NbAl2Ir [P4/mmm, No. 123] was studied in PET-MAD-S 1.6 (machine-learned potential), where its incompressibility equals 182 GPa.

InAlO3 [R3m, No. 160] was studied in HSE06@PBE, where its calculated VBM–CBM gap equals 3.92 eV.